Calculated properties

When bulk GaAs (F-43m) in which 3.7% of the gallium sites are occupied by cadmium (impurity density 8.1×10²⁰ cm⁻³) (periodic array of neutral dopants, at the undoped r2SCAN lattice, no spin-orbit coupling) is calculated with HSE06 on r2SCAN geometries (remark: this method missed its lab check), the increase in the optical absorption threshold energy is 0.355 eV, the hole effective mass from the plasma frequency is 0.415 mₑ and the intraband plasma frequency is 1.65 eV. We ran HSE06 on r2SCAN geometries on GaAs (F-43m) with S on 3.12% of the As sites (6.9×10²⁰ cm⁻³) (periodic array of neutral dopants, at the undoped r2SCAN lattice, no spin-orbit coupling) (remark: this method missed its lab check; the sampled k-points may miss some valleys) and found that its blue shift of the absorption edge of the undoped host at the same electron concentration in jellium is 0.771 eV, its electron effective mass from the plasma frequency (undoped host in jellium, same n) is 0.194 mₑ and its unscreened plasma energy ħω_p of the undoped host at the same electron density in jellium is 2.21 eV. When InGaZnO4 (R3m) containing 1.4×10²¹ cm⁻³ of Sn_Ga defects (11.1% of Ga sites) (crystal with Ga and Zn in separate layers, periodic array of neutral dopants, at the undoped r2SCAN lattice, no spin-orbit coupling) is calculated with r²SCAN (remark: the same calculation in HSE06 missed its lab check), the optical band gap widening of the undoped host with the same number of electrons in the rigid-band model is 1.350 eV, the rigid-band electron optical effective mass of the undoped host at equal carrier density is 0.467 mₑ and the bare plasma energy for the same number of electrons in the rigid bands of the undoped host is 2.01 eV. We ran HSE06 on r2SCAN geometries on Si-doped In2O3 (Ia-3, 9.5×10²⁰ cm⁻³, 3.12% of In sites substituted) (periodic array of neutral dopants, site beside 6 O, at the undoped r2SCAN lattice, site symmetry -3, no spin-orbit coupling) (remark: this method missed its lab check; another form is close in energy, and other methods may prefer it) and found that its optical band gap widening of the undoped host with the same number of electrons in the rigid-band model is 1.213 eV, its rigid-band electron optical effective mass of the undoped host at equal carrier density is 0.375 mₑ and its bare plasma energy for the same number of electrons in the rigid bands of the undoped host is 1.87 eV. When InGaZnO4 (R3m) containing 3.1×10²¹ cm⁻³ of Ta_Ga defects (25% of Ga sites) (crystal with Ga and Zn in separate layers, periodic array of neutral dopants, at the undoped r2SCAN lattice, no spin-orbit coupling) is calculated with TASK on r2SCAN geometries (remark: the same calculation in HSE06 missed its lab check), the optical band gap widening of the undoped host with the same number of electrons in the rigid-band model is 1.906 eV, the rigid-band electron optical effective mass of the undoped host at equal carrier density is 0.655 mₑ and the bare plasma energy for the same number of electrons in the rigid bands of the undoped host is 2.54 eV. When InGaZnO4 (R3m) containing 3.1×10²¹ cm⁻³ of Ta_In defects (25% of In sites) (crystal with Ga and Zn in separate layers, periodic array of neutral dopants, at the undoped r2SCAN lattice, no spin-orbit coupling) is calculated with TASK on r2SCAN geometries (remark: the same calculation in HSE06 missed its lab check; dopant states pin the Fermi level, so the carrier count is an estimate), the optical band gap widening of the undoped host with the same number of electrons in the rigid-band model is 1.702 eV, the rigid-band electron optical effective mass of the undoped host at equal carrier density is 0.620 mₑ and the bare plasma energy for the same number of electrons in the rigid bands of the undoped host is 2.32 eV. We ran HSE06 on r2SCAN geometries on bulk InAs (F-43m) in which 3.7% of the indium sites are occupied by silicon (impurity density 6.6×10²⁰ cm⁻³) (periodic array of neutral dopants, at the undoped r2SCAN+rVV10 lattice, no spin-orbit coupling) (remark: this method missed its lab check) and found that its optical band gap widening of the undoped host with the same number of electrons in the rigid-band model is 1.514 eV, its rigid-band electron optical effective mass of the undoped host at equal carrier density is 0.233 mₑ and its bare plasma energy for the same number of electrons in the rigid bands of the undoped host is 1.97 eV. When InGaZnO4 (R3m) containing 3.1×10²¹ cm⁻³ of Ti_In defects (25% of In sites) (crystal with Ga and Zn in separate layers, periodic array of neutral dopants, at the undoped r2SCAN lattice, no spin-orbit coupling) is calculated with TASK on r2SCAN geometries (remark: the same calculation in HSE06 missed its lab check; dopant states pin the Fermi level, so the carrier count is an estimate), the optical band gap widening of the undoped host with the same number of electrons in the rigid-band model is 0.405 eV, the rigid-band electron optical effective mass of the undoped host at equal carrier density is 0.324 mₑ and the bare plasma energy for the same number of electrons in the rigid bands of the undoped host is 0.885 eV. When H-doped In2O3 (Ia-3, 9.5×10²⁰ cm⁻³, 2.08% of O sites substituted) (periodic array of neutral dopants, at the undoped r2SCAN lattice, no spin-orbit coupling) is calculated with TASK on r2SCAN geometries (remark: the same calculation in HSE06 missed its lab check), the optical band gap widening of the undoped host with the same number of electrons in the rigid-band model is 1.128 eV, the rigid-band electron optical effective mass of the undoped host at equal carrier density is 0.397 mₑ and the bare plasma energy for the same number of electrons in the rigid bands of the undoped host is 1.82 eV. When Ge (Fd-3m) with Al on 1.56% of the Ge sites (6.8×10²⁰ cm⁻³) (periodic array of neutral dopants, at the undoped r2SCAN lattice, no spin-orbit coupling, conduction band edge taken at L) is calculated with LAK on r2SCAN geometries (remark: the same calculation in HSE06 missed its lab check), the increase in the optical absorption threshold energy is 0.564 eV, the hole effective mass from the plasma frequency is 0.300 mₑ and the intraband plasma frequency is 1.77 eV. When ZnO (P63mc) with La on 2.78% of the Zn sites (1.2×10²¹ cm⁻³) (periodic array of neutral dopants, at the undoped r2SCAN lattice, no spin-orbit coupling) is calculated with r²SCAN (remark: the same calculation in HSE06 missed its lab check), the optical band gap widening of the undoped host with the same number of electrons in the rigid-band model is 1.353 eV, the rigid-band electron optical effective mass of the undoped host at equal carrier density is 0.470 mₑ and the bare plasma energy for the same number of electrons in the rigid bands of the undoped host is 1.86 eV. When InP (F-43m) with Se on 3.12% of the P sites (6.1×10²⁰ cm⁻³) (periodic array of neutral dopants, at the undoped r2SCAN+rVV10 lattice, no spin-orbit coupling) is calculated with TASK on r2SCAN geometries (remark: the same calculation in HSE06 missed its lab check; the sampled k-points may miss some valleys), the blue shift of the absorption edge of the undoped host at the same electron concentration in jellium is 0.792 eV, the electron effective mass from the plasma frequency (undoped host in jellium, same n) is 0.281 mₑ and the unscreened plasma energy ħω_p of the undoped host at the same electron density in jellium is 1.73 eV.